Relaxed structures from a DFT study of P on In's site near the interface of Al2O3 on In-terminated InP(001)

They can include metastable forms and reference structures, such as a clean host or a free molecule. Learned potentials proposed many of the starting structures, and made any amorphous part.

A periodic cell (Al58H2In55O98P49, charge -2), relaxed in r2SCAN:
262
Lattice="11.8136 0 0 0 11.8136 0 0.3338 0.4991 31.6408" pbc="T T T"
In 6.46 5.71 0.002
In 0.5 0.133 0.074
In 8.983 3.047 0.134
O 7.883 10.852 0.101
In 2.758 3.305 0.218
In 11.503 6.295 0.155
In 6.057 0.047 0.417
In 8.918 9.231 0.896
In 2.93 9.086 1.006
P 4.512 4.762 1.525
P 7.403 1.786 1.683
P 10.274 4.65 1.672
P 7.304 7.492 1.745
P 1.534 1.718 1.807
P 1.347 7.406 1.828
P 10.636 10.784 1.843
P 4.543 10.648 2.024
In 5.883 3.284 3.13
In 8.956 0.313 3.19
In 11.805 3.201 3.167
In 3.055 6.07 3.207
In 8.836 6.096 3.236
In 0.036 9.113 3.302
In 2.962 0.335 3.377
In 5.968 8.994 3.353
P 4.529 1.786 4.716
P 10.355 1.784 4.724
P 1.529 4.617 4.652
P 7.371 4.646 4.713
P 10.348 7.583 4.684
P 7.495 10.573 4.652
P 4.41 7.588 4.754
P 1.54 10.563 4.768
In 5.988 0.227 6.148
In 11.873 6.119 6.14
In 11.83 0.258 6.181
In 2.983 3.187 6.199
In 8.867 3.208 6.221
In 5.935 6.132 6.216
In 8.913 9.089 6.183
In 2.991 9.1 6.258
P 10.382 4.683 7.642
P 1.496 7.594 7.646
P 7.418 7.634 7.649
P 4.505 10.59 7.649
P 10.37 10.575 7.638
P 1.52 1.702 7.659
P 7.411 1.7 7.662
P 4.446 4.662 7.656
In 8.894 0.223 9.142
In 5.913 3.179 9.138
In 11.848 3.19 9.138
In 2.99 6.143 9.139
In 8.905 6.156 9.139
In 11.83 9.079 9.119
In 2.999 0.22 9.153
In 5.949 9.103 9.159
P 4.46 1.707 10.624
P 10.37 1.705 10.576
P 1.507 4.689 10.588
P 7.397 4.677 10.556
P 4.477 7.599 10.601
P 10.37 7.628 10.614
P 1.504 10.531 10.568
P 7.424 10.57 10.621
In 8.907 3.22 12.041
In 11.83 0.208 12.067
In 5.982 0.266 12.122
In 2.966 3.212 12.086
In 5.98 6.146 12.105
In 11.876 6.169 12.117
In 2.955 9.046 12.062
In 8.88 9.078 12.122
P 1.336 1.829 13.488
P 4.499 4.646 13.542
P 10.454 4.578 13.494
P 4.42 10.567 13.458
P 7.489 1.753 13.555
P 1.54 7.609 13.626
P 7.476 7.559 13.619
P 10.342 10.571 13.555
P 11.386 2.782 14.548
In 2.933 0.305 14.868
In 5.963 3.169 15.047
In 5.947 9.161 14.962
In 9.006 0.334 15.1
In 2.99 6.015 15.085
In 9.078 6.084 15.132
In 11.713 9.018 15.064
P 1.394 10.724 16.329
P 4.651 1.418 16.392
P 1.484 4.431 16.378
P 7.258 10.762 16.428
P 4.566 7.573 16.453
P 7.512 4.54 16.581
P 10.523 7.486 16.705
P 10.449 1.47 16.83
In 2.903 9.124 17.484
In 8.827 9.133 17.493
In 3.017 2.829 17.576
In 6.377 6.402 17.873
In 8.885 2.883 18.16
In 0.366 0.299 18.284
In 1.567 5.782 18.391
O 1.499 7.82 18.383
In 6.019 12.086 18.416
O 7.302 8.078 18.567
O 1.537 1.952 18.848
O 7.693 1.35 19.166
O 4.367 3.28 19.158
O 2.502 10.102 19.336
H 9.43 3.997 19.367
O 8.556 10.21 19.39
O 3.327 5.962 19.72
O 4.287 0.616 19.771
Al 1.139 8.725 19.83
O 5.519 10.133 19.79
O 6.019 5.834 19.929
Al 7.073 9.258 19.87
O 0.76 4.595 19.971
Al 4.597 4.777 19.981
O 11.264 9.277 19.953
O 11.566 11.694 20.248
Al 1.113 2.883 20.265
Al 10.043 10.655 20.317
Al 3.866 10.773 20.288
Al 4.332 2.184 20.725
O 11.951 7.129 20.847
Al 7.908 1.397 20.95
O 11.385 2.454 21.016
O 6.2 2.166 21.145
O 2.357 8.353 21.126
Al 3.091 6.811 21.226
O 9.486 0.476 21.348
O 2.579 2.899 21.27
Al 0.45 5.548 21.401
O 7.141 8.224 21.372
Al 6.193 6.698 21.506
O 4.73 4.033 21.587
Al 10.916 8.404 21.564
O 8.481 3.054 21.717
O 9.534 9.65 21.711
Al 11.334 0.781 21.816
O 3.149 10.67 22.013
Al 10.22 3.265 22.108
Al 6.666 3.662 22.122
O 7.251 11.937 22.148
O 2.13 5.637 22.19
O 4.554 6.891 22.17
O 10.881 4.917 22.345
O 4.231 1.196 22.364
O 6.907 5.432 22.539
O 1.192 0.904 22.589
Al 3.057 4.048 22.604
O 9.803 7.419 22.635
Al 2.148 9.281 22.632
Al 8.402 8.603 22.691
O 0.326 9.166 22.672
Al 5.907 1.072 22.802
Al 8.906 11.499 23
Al 2.821 12.155 23.002
O 10.789 11.529 23.306
O 10.924 2.355 23.469
O 6.437 2.685 23.586
Al 10.204 6.024 23.61
O 1.574 3.725 23.778
O 2.849 8.098 23.801
O 4.119 4.723 23.898
O 8.46 9.997 23.904
Al 0.975 2.054 23.963
Al 3.774 6.541 23.989
O 7.552 7.707 24.032
Al 11.757 10.28 24.013
O 8.748 1.117 24.154
Al 7.194 6.011 24.233
O 1.767 10.343 24.291
O 8.901 5.199 24.441
O 6.075 0.438 24.592
O 2.75 1.235 24.561
O 11.668 6.362 24.581
Al 7.255 1.741 24.803
Al 1.132 5.101 24.867
O 5.262 6.83 24.886
Al 10.231 1.619 25.07
Al 2.362 8.964 25.267
Al 8.116 8.953 25.307
O 12.018 1.429 25.422
Al 5.013 4.538 25.397
O 6.749 4.768 25.42
O 2.565 5.946 25.4
O 10.957 9.563 25.415
O 6.307 9.561 25.604
O 9.395 7.597 25.769
Al 8.47 4.125 25.893
Al 11.317 7.764 25.868
O 10.147 3.304 25.987
Al 3.661 1.384 26.064
O 4.59 2.948 26.145
Al 5.364 8.155 26.063
Al 6.038 11.243 26.051
O 7.756 2.501 26.256
O 1.201 8.301 26.395
O 3.689 8.736 26.388
O 9.687 0.459 26.486
O 0.995 4.275 26.454
O 4.528 11.799 26.757
O 8.543 9.722 26.913
Al 10.223 10.516 26.88
Al 0.726 0.964 26.994
O 4.47 5.309 27.018
Al 2.586 5.073 27.141
Al 11.37 3.571 27.236
O 11.06 6.523 27.189
Al 9.295 6.639 27.24
O 12.036 11.163 27.236
O 2.363 1.429 27.315
O 6.529 7.451 27.258
O 8.615 5.043 27.439
O 6.901 12.078 27.406
Al 8.387 1.285 27.583
Al 2.562 8.066 27.758
Al 4.786 3.627 27.899
O 11.514 1.98 28.049
O 1.896 6.404 28.117
Al 5.526 6.313 28.271
Al 7.627 8.851 28.263
O 3.044 3.78 28.373
O 10.782 9.42 28.415
Al 5.356 12.146 28.529
O 4.861 2.056 28.632
O 6.134 4.612 28.649
Al 12.052 6.117 28.55
O 4.122 7.523 28.556
O 6.059 9.679 28.637
O 8.817 7.467 28.666
O 8.544 2.669 28.764
O 11.634 4.416 28.818
Al 0.384 10.354 28.767
Al 3.043 1.906 28.945
Al 7.865 4.249 28.904
O 1.973 9.507 28.86
O 9.194 12.116 29.03
O 3.66 11.931 29.343
Al 10.643 1.209 29.416
Al 5.146 8.542 29.576
Al 9.992 8.396 29.675
O 11.447 7.102 29.797
O 8.452 9.537 29.771
O 6.104 7.085 29.927
O 11.777 11.697 29.895
Al 2.996 10.489 29.976
Al 8.023 11.207 29.99
O 6.425 12.022 30.01
O 1.719 2.143 30.142
Al 0.551 3.484 30.169
O 8.118 4.839 30.601
O 10.899 2.47 30.723
O 4.146 9.359 30.718
H 4.274 2.974 30.87
O 1.272 4.736 31.179
O 10.374 8.452 31.423
O 2.091 10.827 31.434

A periodic cell (Al58H2In55O98P49, charge -1, net moment 1 μB), relaxed in r2SCAN:
262
Lattice="11.8136 0 0 0 11.8136 0 0.3338 0.4991 31.6408" pbc="T T T"
In 6.455 5.707 0.004
In 0.5 0.132 0.073
In 8.981 3.044 0.139
O 7.881 10.848 0.102
In 2.754 3.299 0.222
In 11.5 6.286 0.159
In 6.053 0.038 0.416
In 8.911 9.223 0.896
In 2.928 9.082 1.003
P 4.509 4.752 1.534
P 7.4 1.776 1.689
P 10.274 4.641 1.685
P 1.531 1.711 1.817
P 1.346 7.401 1.833
P 7.302 7.483 1.758
P 10.633 10.774 1.846
P 4.542 10.638 2.033
In 5.881 3.272 3.134
In 8.951 0.3 3.192
In 11.801 3.189 3.183
In 3.051 6.063 3.212
In 8.832 6.086 3.246
In 11.844 9.102 3.305
In 2.958 0.323 3.385
In 5.962 8.983 3.365
P 4.527 1.774 4.73
P 10.348 1.765 4.741
P 1.529 4.609 4.669
P 7.364 4.634 4.728
P 10.346 7.574 4.7
P 7.491 10.563 4.669
P 4.405 7.574 4.773
P 1.535 10.548 4.782
In 5.985 0.216 6.162
In 11.822 0.236 6.193
In 2.983 3.175 6.211
In 8.858 3.192 6.229
In 5.926 6.114 6.231
In 11.87 6.109 6.153
In 8.91 9.078 6.196
In 2.982 9.084 6.272
P 1.51 1.69 7.67
P 7.408 1.686 7.691
P 4.442 4.644 7.69
P 10.38 4.664 7.654
P 1.491 7.579 7.678
P 7.415 7.616 7.665
P 4.495 10.579 7.667
P 10.369 10.554 7.672
In 11.838 3.17 9.147
In 8.908 6.139 9.142
In 2.986 0.211 9.157
In 8.899 0.214 9.165
In 5.911 3.16 9.169
In 2.974 6.116 9.168
In 5.94 9.085 9.16
In 11.821 9.052 9.157
P 10.376 1.695 10.62
P 1.482 4.66 10.632
P 7.416 4.659 10.584
P 4.471 7.581 10.616
P 1.493 10.533 10.598
P 7.418 10.55 10.628
P 4.426 1.7 10.652
P 10.375 7.573 10.658
In 5.958 0.244 12.102
In 11.836 0.196 12.112
In 2.936 3.196 12.133
In 8.912 3.215 12.082
In 5.977 6.127 12.108
In 2.939 9.025 12.064
In 8.871 9.048 12.112
In 11.856 6.105 12.191
P 7.449 1.741 13.542
P 4.439 10.519 13.457
P 1.394 1.751 13.612
P 4.493 4.639 13.554
P 1.522 7.604 13.643
P 7.463 7.551 13.627
P 10.327 10.535 13.559
P 10.397 4.571 13.655
P 11.199 2.528 14.517
In 3.006 12.036 14.905
In 8.913 0.265 15.046
In 5.946 3.154 15.048
In 5.959 9.145 14.964
In 3.009 6.046 15.074
In 11.685 8.989 15.08
In 9.013 6.122 15.184
P 1.371 10.708 16.328
P 4.677 1.399 16.418
P 1.535 4.455 16.371
P 4.557 7.595 16.467
P 7.256 10.742 16.456
P 10.464 1.595 16.599
P 7.448 4.561 16.598
P 10.519 7.467 16.745
In 2.896 9.134 17.503
In 8.825 9.109 17.508
In 3.052 2.845 17.565
In 6.337 6.426 17.901
In 8.873 2.954 18.097
In 0.403 0.37 18.206
In 6.041 0.295 18.446
In 1.511 5.799 18.394
O 1.487 7.832 18.384
O 7.293 8.089 18.583
O 1.527 2.012 18.813
O 7.766 1.384 19.119
O 4.38 3.304 19.142
H 9.609 3.956 19.294
O 2.514 10.116 19.337
O 8.559 10.231 19.37
O 3.306 5.965 19.702
O 4.285 0.642 19.757
Al 1.137 8.728 19.844
O 5.54 10.18 19.781
O 6.006 5.85 19.936
Al 7.079 9.279 19.882
O 0.741 4.617 19.968
Al 4.586 4.793 19.985
O 11.281 9.318 19.973
O 11.516 11.769 20.118
Al 1.114 2.911 20.26
Al 10.04 10.671 20.303
Al 3.874 10.797 20.287
Al 4.346 2.207 20.721
O 11.95 7.15 20.829
Al 7.938 1.424 20.927
O 11.393 2.476 21.013
O 6.225 2.181 21.1
O 2.365 8.363 21.123
Al 3.086 6.816 21.218
O 9.502 0.484 21.327
O 2.584 2.916 21.251
Al 0.444 5.572 21.406
O 7.134 8.241 21.374
Al 6.191 6.711 21.516
O 4.733 4.027 21.578
Al 10.917 8.423 21.569
O 8.501 3.074 21.688
O 9.52 9.661 21.691
Al 11.342 0.793 21.773
O 3.16 10.683 22.004
Al 10.232 3.284 22.116
Al 6.679 3.67 22.107
O 7.27 11.949 22.111
O 2.124 5.644 22.179
O 4.549 6.891 22.16
O 4.25 1.207 22.345
O 10.879 4.939 22.345
O 6.909 5.439 22.533
O 1.2 0.914 22.553
Al 3.052 4.055 22.605
O 9.809 7.435 22.633
Al 2.16 9.291 22.635
Al 8.402 8.612 22.692
O 0.336 9.172 22.668
Al 5.926 1.068 22.787
Al 8.922 11.502 22.983
Al 2.831 12.172 22.985
O 10.81 11.523 23.252
O 10.93 2.367 23.469
O 6.459 2.678 23.558
Al 10.2 6.043 23.62
O 1.573 3.729 23.768
O 2.858 8.106 23.798
Al 0.972 2.055 23.95
O 4.123 4.728 23.889
O 8.469 10.006 23.897
Al 3.775 6.546 23.994
O 7.558 7.713 24.026
Al 11.767 10.291 24.007
O 8.766 1.116 24.136
Al 7.184 6.019 24.235
O 1.777 10.352 24.282
O 8.897 5.206 24.437
O 2.751 1.249 24.539
O 6.093 0.434 24.569
O 11.674 6.371 24.577
Al 7.271 1.739 24.786
Al 1.131 5.104 24.865
O 5.273 6.837 24.874
Al 10.232 1.634 25.075
Al 2.37 8.974 25.266
Al 8.124 8.962 25.304
O 12.019 1.413 25.405
Al 5.011 4.535 25.394
O 6.746 4.763 25.41
O 2.567 5.95 25.391
O 10.963 9.577 25.406
O 6.314 9.566 25.596
O 9.405 7.603 25.759
Al 8.471 4.13 25.889
Al 11.325 7.775 25.868
O 10.155 3.314 25.983
Al 6.041 11.249 26.039
Al 3.656 1.39 26.053
O 4.589 2.949 26.136
Al 5.373 8.16 26.06
O 7.766 2.5 26.239
O 0.998 4.277 26.449
O 1.207 8.311 26.39
O 3.697 8.738 26.384
O 9.688 0.466 26.48
O 4.528 11.805 26.736
O 8.55 9.726 26.91
Al 10.228 10.523 26.881
Al 0.723 0.968 26.988
O 4.472 5.311 27.01
Al 2.589 5.076 27.139
Al 11.372 3.582 27.238
O 11.066 6.53 27.187
Al 9.301 6.644 27.234
O 12.034 11.168 27.238
O 2.361 1.434 27.304
O 6.535 7.452 27.252
O 8.616 5.049 27.434
O 6.899 12.083 27.396
Al 8.387 1.288 27.579
Al 2.568 8.071 27.757
Al 4.788 3.63 27.895
O 11.514 1.986 28.042
O 1.9 6.41 28.11
Al 5.53 6.317 28.268
Al 7.633 8.854 28.262
O 3.045 3.783 28.368
O 10.786 9.42 28.414
Al 12.057 6.125 28.549
Al 5.358 12.149 28.523
O 4.861 2.058 28.625
O 6.135 4.616 28.644
O 4.128 7.526 28.554
O 6.065 9.68 28.635
O 8.822 7.47 28.661
O 8.543 2.674 28.753
O 11.64 4.423 28.818
Al 0.387 10.356 28.768
Al 3.042 1.908 28.938
Al 7.866 4.254 28.902
O 1.977 9.511 28.858
O 9.193 12.119 29.026
O 3.661 11.931 29.331
Al 10.644 1.213 29.412
Al 5.151 8.544 29.576
Al 9.996 8.395 29.676
O 11.457 7.109 29.799
O 8.459 9.54 29.77
O 6.108 7.086 29.928
O 11.777 11.701 29.895
Al 3.001 10.492 29.973
Al 8.025 11.209 29.989
O 6.426 12.024 30.006
O 1.721 2.147 30.141
Al 0.551 3.488 30.17
O 8.116 4.835 30.605
O 10.897 2.474 30.72
O 4.151 9.363 30.718
H 4.273 2.975 30.874
O 1.268 4.735 31.188
O 10.362 8.435 31.428
O 2.096 10.831 31.433

A periodic cell (Al58H2In55O98P49, charge -1, net moment 1 μB), relaxed in r2SCAN:
262
Lattice="11.8136 0 0 0 11.8136 0 0.3338 0.4991 31.6408" pbc="T T T"
In 6.455 5.726 0.002
In 0.512 0.14 0.076
In 8.989 3.061 0.142
O 7.897 10.855 0.104
In 2.764 3.317 0.223
In 11.5 6.312 0.162
In 6.071 0.05 0.424
In 8.932 9.243 0.916
In 2.944 9.093 1.006
P 4.523 4.766 1.543
P 7.417 1.789 1.696
P 10.291 4.657 1.688
P 1.552 1.726 1.821
P 1.358 7.416 1.839
P 7.319 7.498 1.762
P 10.653 10.793 1.862
P 4.558 10.65 2.036
In 5.903 3.291 3.145
In 8.975 0.325 3.208
In 11.831 3.214 3.187
In 3.067 6.081 3.221
In 8.854 6.105 3.253
In 0.056 9.122 3.32
In 2.984 0.344 3.392
In 5.986 9.004 3.373
P 4.553 1.793 4.743
P 10.379 1.794 4.746
P 1.553 4.631 4.689
P 7.39 4.654 4.736
P 10.37 7.593 4.712
P 7.515 10.585 4.681
P 4.429 7.594 4.776
P 1.564 10.57 4.792
In 6.018 0.242 6.183
In 11.858 0.27 6.2
In 3.016 3.199 6.23
In 8.896 3.222 6.239
In 0.082 6.138 6.178
In 5.953 6.14 6.235
In 8.94 9.104 6.21
In 3.015 9.107 6.282
P 1.542 1.716 7.689
P 7.457 1.713 7.703
P 4.486 4.668 7.704
P 10.403 4.693 7.682
P 1.525 7.612 7.698
P 7.439 7.642 7.675
P 4.529 10.597 7.681
P 10.403 10.59 7.674
In 3.031 0.239 9.174
In 8.949 0.247 9.187
In 5.977 3.2 9.182
In 11.873 3.201 9.173
In 3.007 6.134 9.181
In 8.928 6.179 9.166
In 5.976 9.11 9.184
In 11.866 9.114 9.166
P 4.503 1.725 10.637
P 1.536 4.672 10.644
P 7.462 4.695 10.639
P 4.508 7.597 10.638
P 10.401 7.643 10.648
P 1.526 10.586 10.631
P 7.466 10.577 10.645
P 10.437 1.701 10.657
In 6.01 0.273 12.111
In 2.938 3.108 12.132
In 9 3.25 12.105
In 11.848 6.122 12.135
In 2.982 9.061 12.065
In 8.926 9.104 12.144
In 0.163 0.305 12.209
In 5.989 6.149 12.164
P 4.479 10.548 13.465
P 7.484 1.805 13.559
P 4.459 4.631 13.561
P 1.495 7.644 13.61
P 7.503 7.599 13.65
P 10.389 10.597 13.606
P 1.401 1.913 13.714
P 10.473 4.628 13.672
In 2.981 0.306 14.786
In 2.91 6.044 15.008
In 5.989 9.178 14.963
In 9.002 0.391 15.052
In 5.932 3.185 15.073
In 11.754 9.044 15.126
In 8.985 6.051 15.161
P 11.221 3.805 15.92
P 1.439 10.747 16.337
P 4.626 1.434 16.408
P 4.564 7.542 16.403
P 7.319 10.819 16.436
P 1.418 4.606 16.619
P 7.428 4.572 16.631
P 10.501 1.767 16.715
P 10.481 7.459 16.745
In 2.962 9.112 17.423
In 8.809 9.137 17.519
In 3.01 2.853 17.619
In 6.303 6.431 17.925
In 0.363 0.373 18.187
In 8.822 3.001 18.199
In 6.025 0.347 18.423
O 1.484 7.946 18.353
In 0.449 6.162 18.458
O 7.263 8.118 18.562
O 1.509 1.982 18.814
O 4.381 3.296 19.137
O 7.742 1.383 19.153
O 2.635 10.154 19.296
H 9.518 4.09 19.353
O 8.586 10.226 19.364
O 3.317 5.969 19.659
Al 1.284 8.996 19.729
O 4.289 0.666 19.75
O 5.586 10.221 19.801
O 0.658 4.572 19.917
O 6.02 5.816 19.943
Al 7.096 9.282 19.896
Al 4.546 4.806 19.967
O 11.383 9.321 19.98
O 11.514 11.761 20.119
Al 1.078 2.897 20.24
Al 10.063 10.642 20.318
Al 3.94 10.831 20.308
O 11.688 6.927 20.632
Al 4.328 2.216 20.727
Al 7.909 1.399 20.953
O 11.362 2.447 21.009
O 6.197 2.163 21.125
Al 3.03 6.789 21.131
O 2.222 8.316 21.088
O 2.548 2.91 21.236
O 9.479 0.437 21.337
Al 0.392 5.474 21.394
O 7.116 8.217 21.367
Al 6.146 6.699 21.513
Al 10.924 8.323 21.491
O 4.702 4.01 21.567
O 9.534 9.539 21.613
O 8.476 3.041 21.706
Al 11.327 0.776 21.791
O 3.138 10.632 21.982
Al 10.205 3.239 22.129
Al 6.638 3.663 22.114
O 2.059 5.634 22.137
O 4.486 6.894 22.127
O 7.247 11.941 22.142
O 4.218 1.162 22.339
O 10.867 4.87 22.4
O 6.862 5.43 22.541
O 1.189 0.886 22.552
Al 3.017 4.057 22.58
O 9.812 7.373 22.629
Al 2.115 9.24 22.615
Al 8.421 8.559 22.668
O 0.295 9.046 22.674
Al 5.893 1.062 22.801
Al 8.896 11.51 23.008
Al 2.805 12.116 22.992
O 10.791 11.462 23.224
O 10.916 2.297 23.457
O 6.427 2.672 23.571
Al 10.184 6.005 23.64
O 1.559 3.707 23.762
O 2.835 8.087 23.782
O 4.097 4.726 23.866
O 8.486 9.973 23.856
Al 0.973 2.024 23.952
Al 3.766 6.544 23.958
O 7.556 7.696 24.017
Al 11.721 10.211 23.974
O 8.75 1.107 24.157
Al 7.156 6.009 24.238
O 1.737 10.319 24.235
O 8.865 5.184 24.444
O 2.735 1.205 24.544
O 6.074 0.427 24.582
O 11.658 6.343 24.592
Al 7.248 1.735 24.797
O 5.261 6.835 24.848
Al 1.123 5.085 24.863
Al 10.222 1.629 25.095
Al 2.35 8.958 25.247
Al 8.123 8.947 25.283
O 12.01 1.417 25.415
Al 4.978 4.526 25.38
O 6.715 4.754 25.416
O 2.558 5.937 25.381
O 10.944 9.552 25.409
O 6.311 9.559 25.577
O 9.393 7.582 25.756
Al 8.445 4.125 25.897
Al 11.312 7.751 25.869
O 10.141 3.31 25.984
Al 5.362 8.155 26.04
Al 6.034 11.235 26.049
Al 3.645 1.37 26.056
O 4.562 2.94 26.127
O 7.751 2.494 26.247
O 0.99 4.265 26.449
O 1.195 8.301 26.381
O 3.683 8.734 26.362
O 9.68 0.459 26.487
O 4.521 11.791 26.744
O 8.541 9.719 26.891
Al 10.221 10.512 26.878
Al 0.714 0.96 26.994
O 4.457 5.306 27.002
Al 2.576 5.07 27.136
Al 11.364 3.575 27.24
O 11.051 6.521 27.196
Al 9.286 6.637 27.237
O 6.519 7.448 27.238
O 12.027 11.158 27.234
O 2.353 1.422 27.308
O 8.598 5.044 27.439
O 6.895 12.074 27.402
Al 8.379 1.284 27.589
Al 2.557 8.068 27.746
Al 4.777 3.625 27.889
O 11.505 1.98 28.045
O 1.887 6.407 28.106
Al 7.619 8.858 28.248
Al 5.517 6.314 28.258
O 3.036 3.776 28.366
O 10.774 9.42 28.414
O 4.116 7.526 28.541
Al 5.353 12.139 28.53
O 4.857 2.052 28.618
O 6.119 4.615 28.643
Al 12.047 6.121 28.557
O 6.044 9.682 28.612
O 8.805 7.472 28.657
O 8.522 2.672 28.76
O 11.638 4.417 28.82
Al 0.378 10.353 28.768
Al 3.038 1.903 28.938
Al 7.849 4.252 28.909
O 1.968 9.507 28.855
O 9.193 12.123 29.033
O 3.657 11.928 29.337
Al 10.646 1.21 29.422
Al 5.14 8.545 29.562
Al 9.978 8.4 29.674
O 11.436 7.104 29.803
O 8.438 9.542 29.756
O 6.098 7.089 29.918
O 11.779 11.698 29.898
Al 2.992 10.487 29.973
Al 8.027 11.211 29.994
O 6.424 12.018 30.014
O 1.72 2.142 30.144
Al 0.555 3.489 30.174
O 8.109 4.842 30.608
O 10.899 2.477 30.725
O 4.146 9.36 30.712
H 4.277 3.002 30.86
O 1.276 4.74 31.184
O 10.367 8.465 31.421
O 2.098 10.83 31.437
